LuNbO4 [P2/c] / WC (remark: doubtful: it includes the strain energy of another functional's geometry) / ΔHf -3.39 eV per atom
monoclinic Dy2CrGe2 [C2/m] / DFT-PBE / ΔHf -0.59 eV per atom
trigonal YGa3N4 [P3m1] / rSCAN (remark: doubtful: it includes the strain energy of another functional's geometry) / ΔHf -0.76 eV per atom
monoclinic In4PO4Cl [C2/m] / DFT (LDA) / ΔHf -1.19 eV per atom
orthorhombic Sr2HfTiO6 [Pmm2] / DFT (LDA) (remark: doubtful: it includes the strain energy of another functional's geometry) / ΔHf -3.64 eV per atom
monoclinic SnSi5C6 [C2] / SevenNet-0 (machine-learned potential) / ΔHf -0.07 eV per atom
tetragonal LuYAl2O6 [P4/mmm] / DFT-PBE / ΔHf -3.11 eV per atom
trigonal HfZrTiO6 [P3m1] / SCAN (remark: doubtful: it includes the strain energy of another functional's geometry) / ΔHf -3.57 eV per atom
Mg2Mn2As [Fmm2] / DFT-PBE / ΔHf 0.08 eV per atom
tetragonal Pb3S2Se [I4/mmm] / PET-OMat-S (machine-learned potential) / ΔHf -0.55 eV per atom
orthorhombic Fe2P [Pnma] / PET-OMat-S (machine-learned potential) / ΔHf -0.50 eV per atom; vs measured: Fe2P (P-62m): formation enthalpy = -161 kJ/mol (298 K)
tetragonal W2MoO9 [P4/mmm] / RPBE (remark: doubtful: it includes the strain energy of another functional's geometry) / ΔHf -1.87 eV per atom
orthorhombic Sr2ZrPbO6 [Amm2] / DFT (r2SCAN) / ΔHf -2.69 eV per atom
SrBiS2F [P4/nmm] / DFT (r2SCAN) (remark: doubtful: it includes the strain energy of another functional's geometry) / ΔHf -2.00 eV per atom
orthorhombic ScSn2TaO6 [Pmm2] / DFT-PBEsol / ΔHf -2.40 eV per atom
Ca2SrSnF8 [P4mm] / PBE+D3(BJ) / ΔHf -3.32 eV per atom